MS1 predicts that a (001) slab of tetragonal TaAs2 (space group I4/mmm) (8.5 Å film) has a density of states within about 0.2 eV of the Fermi level of 0.505 states/eV per atom.

PBEsol+SOC gives VPd (space group P4/nmm) a density of states within about 0.2 eV of the Fermi level of 1.026 states/eV per atom.

DFT-LDA gives a (001) slab of monoclinic Ag3Sn4 (space group C2/m) (11.1 Å film) a density of states within about 0.2 eV of the Fermi level of 0.371 states/eV per atom.

HSE06 hybrid DFT predicts that a (100)-cut slab of LaNiCuSi2 (about 8 Å thick (on the ordered crystal's own axes)) has a density of states within about 0.2 eV of the Fermi level of 0.432 states/eV per atom.

vdW-DF-C09 predicts that the (100) surface of WPtNi2 (space group I-4m2) (7.3 Å film) has a density of states within about 0.2 eV of the Fermi level of 0.799 states/eV per atom.

DFT (PBEsol) gives TiIr8 (space group I4/mmm) a density of states within about 0.2 eV of the Fermi level of 0.996 states/eV per atom, a shear modulus (Hill average) of 209.7 GPa, a Young's modulus (Hill average) of 526.4 GPa, an elastic constant C11 of 666.6 GPa, an elastic constant C12 of 151.1 GPa and an elastic constant C13 of 259.8 GPa.

DFT-LDA gives a (110) slab of tetragonal CrNiN2 (space group I-42d) (7.6 Å film) a density of states within about 0.2 eV of the Fermi level of 0.573 states/eV per atom, a spin polarisation near the Fermi level of 7.64 % and a largest spin moment on one atom of 0.358 μB.

r²SCAN+SOC predicts that monoclinic In4Sn5 (space group C2/m) has a density of states within about 0.2 eV of the Fermi level of 0.444 states/eV per atom.

r2SCAN meta-GGA gives tetragonal MgNiP (space group P4/nmm) a density of states within about 0.2 eV of the Fermi level of 0.505 states/eV per atom.

WC predicts that the (001) surface of MoNi2 (space group Cmcm) (8.3 Å film) has a density of states within about 0.2 eV of the Fermi level of 0.942 states/eV per atom.

DFT (PBEsol) predicts that a (101) slab of tetragonal ZrCo2Ni4 (space group I4/mmm) (11.0 Å film) has a density of states within about 0.2 eV of the Fermi level of 1.211 states/eV per atom, a spin polarisation near the Fermi level of -48.78 % and a largest spin moment on one atom of 1.674 μB.

HISS predicts that a (10-10) slab of hexagonal ScPdP (space group P-62m) (5.7 Å film) has a density of states within about 0.2 eV of the Fermi level of 0.305 states/eV per atom.